Fe4TeSe3 (space group Amm2) was studied in r2SCAN+rVV10, where its average on-site IFC (Fe) equals 134 N/m, its average on-site IFC (Te) equals 129 N/m and its average on-site IFC (Se) equals 130 N/m.

CaRu2O6 (space group #62) was studied in r²SCAN, where its average on-site IFC (Ca) equals 115 N/m, its average on-site IFC (Ru) equals 476 N/m and its average on-site IFC (O) equals 203 N/m.

Nb2RuB2 (space group #128) was studied in r²SCAN, where its average on-site IFC (Nb) equals 246 N/m, its average on-site IFC (Ru) equals 221 N/m and its average on-site IFC (B) equals 181 N/m.

Nb2Co2GaSb (space group #122) was studied in r²SCAN, where its average on-site IFC (Nb) equals 226 N/m, its average on-site IFC (Co) equals 210 N/m, its average on-site IFC (Ga) equals 149 N/m and its average on-site IFC (Sb) equals 242 N/m.

Within r²SCAN, Ru2Si (space group Pnma) is found to have an average on-site IFC (Ru) of 239 N/m and an average on-site IFC (Si) of 165 N/m.

Within r2SCAN+rVV10, Ba2MgBi2 (space group Cmc21) is found to have an average on-site IFC (Ba) of 55 N/m, an average on-site IFC (Mg) of 54 N/m and an average on-site IFC (Bi) of 68 N/m.

Within r²SCAN, zirconium monosulfide (ZrS) (space group #129) is found to have an average on-site IFC (Zr) of 125 N/m and an average on-site IFC (S) of 136 N/m.

Within r²SCAN, YbCd2 (space group P63/mmc) is found to have an average on-site IFC (Yb) of 50 N/m and an average on-site IFC (Cd) of 62 N/m.

K2AlF5 (space group P4/mmm) was studied in r²SCAN, where its average on-site IFC (K) equals 39 N/m, its average on-site IFC (Al) equals 416 N/m and its average on-site IFC (F) equals 133 N/m.

Within r2SCAN+U, BaTi3(BO3)4 (space group #5) is found to have an average on-site IFC (Ba) of 154 N/m, an average on-site IFC (Ti) of 294 N/m, an average on-site IFC (B) of 587 N/m and an average on-site IFC (O) of 317 N/m.

LiVO2 (space group #12) was studied in r2SCAN+U, where its average on-site IFC (Li) equals 49 N/m, its average on-site IFC (V) equals 313 N/m and its average on-site IFC (O) equals 193 N/m.

Sr3NF3 (space group #221) was studied in r²SCAN, where its average on-site IFC (Sr) equals 112 N/m, its average on-site IFC (N) equals 115 N/m and its average on-site IFC (F) equals 48 N/m.

paramontroseite vanadium dioxide was studied in r2SCAN+U, where its average on-site IFC (V) equals 351 N/m and its average on-site IFC (O) equals 226 N/m.

YAuGeS3 (space group #62) was studied in r²SCAN, where its average on-site IFC (Y) equals 121 N/m, its average on-site IFC (Au) equals 109 N/m, its average on-site IFC (Ge) equals 81 N/m and its average on-site IFC (S) equals 117 N/m.

zirconium triselenide (ZrSe3) (space group #11) was studied in r2SCAN+rVV10, where its average on-site IFC (Zr) equals 198 N/m and its average on-site IFC (Se) equals 125 N/m.

Within r²SCAN, Na5Y4Si4O16F (space group #82) is found to have an average on-site IFC (Na) of 45 N/m, an average on-site IFC (Y) of 246 N/m, an average on-site IFC (Si) of 760 N/m, an average on-site IFC (O) of 276 N/m and an average on-site IFC (F) of 86 N/m.

FeIn(BO3)2 (space group #148) was studied in r2SCAN+U, where its average on-site IFC (Fe) equals 243 N/m, its average on-site IFC (In) equals 250 N/m, its average on-site IFC (B) equals 611 N/m and its average on-site IFC (O) equals 336 N/m.

Within r2SCAN+U, Ba2CrMoO6 (space group #139) is found to have an average on-site IFC (Ba) of 134 N/m, an average on-site IFC (Cr) of 274 N/m, an average on-site IFC (Mo) of 468 N/m and an average on-site IFC (O) of 174 N/m.

Within r²SCAN, Ag2MnSnS4 (space group #31) is found to have an average on-site IFC (Ag) of 45 N/m, an average on-site IFC (Mn) of 103 N/m, an average on-site IFC (Sn) of 217 N/m and an average on-site IFC (S) of 124 N/m.

Within r²SCAN, LaInS3 (space group #62) is found to have an average on-site IFC (La) of 91 N/m, an average on-site IFC (In) of 126 N/m and an average on-site IFC (S) of 100 N/m.

Within r²SCAN, Ca2AlF8 (space group #12) is found to have an average on-site IFC (Ca) of 129 N/m, an average on-site IFC (Al) of 356 N/m and an average on-site IFC (F) of 115 N/m.

Rb2(OH)Br (space group P21/m) was studied in r2SCAN+rVV10, where its average on-site IFC (Rb) equals 38 N/m, its average on-site IFC (O) equals 303 N/m, its average on-site IFC (H) equals 274 N/m and its average on-site IFC (Br) equals 29 N/m.

Ba3Sc2Bi4 (space group #12) was studied in r2SCAN+rVV10, where its average on-site IFC (Ba) equals 47 N/m, its average on-site IFC (Sc) equals 96 N/m and its average on-site IFC (Bi) equals 71 N/m.

ErPt2Si2 (space group #129) was studied in r²SCAN, where its average on-site IFC (Er) equals 85 N/m, its average on-site IFC (Pt) equals 174 N/m and its average on-site IFC (Si) equals 171 N/m.